At the r2SCAN+rVV10 level, a B atom (in BF2; bonded to 2 F, and to O of the surface) of reacted BF3 (split into BF2 (on O) and F (on Si)) on surface of dried amorphous SiO₂, with exposed Si atoms under strain and 1.4 free OH per square nanometre (coverage = 0.69/nm2) (remark: one small patch, and a learned potential made the glass; the surface is metastable, as it has a lower form; other products may be lower) shows a d_min(B–F) of 1.32 Å, a longest B-F bond distance of 1.34 Å, a boron–oxygen bond distance to the surface of 1.33 Å and a height relative to the topmost heavy atom of the surface before adsorption of -0.8 Å. At the r2SCAN+rVV10 level, a B atom (bonded to 3 F, and to O of the surface) of intact adsorbed BF3 on amorphous InGaZnO4 with 6.9 OH per nm² (coverage 0.86 per nm²) (remark: one small patch, and a learned potential made the glass; the surface is metastable, as it has a lower form; partly dissociated, with a bond stretched by over 18%; a bond of the surface opens) shows a d_min(B–F) of 1.37 Å, a longest B-F bond distance of 1.58 Å, a boron–oxygen bond distance to the surface of 1.42 Å and a height relative to the topmost heavy atom of the surface before adsorption of 0.8 Å. According to r2SCAN+rVV10, a B atom (bonded to 3 F, and to 3 Mo of the surface) of intact adsorbed BF3 on adsorbate-free Mo(110) (coverage = 0.89/nm2) has a d_min(B–F) of 1.39 Å, a longest B-F bond distance of 1.41 Å, a d_min(B_ads–Mo_surf) of 2.47 Å, a max. B-Mo bond length (adsorbate-substrate) of 2.57 Å and a height relative to the topmost heavy atom of the surface before adsorption of 2.0 Å.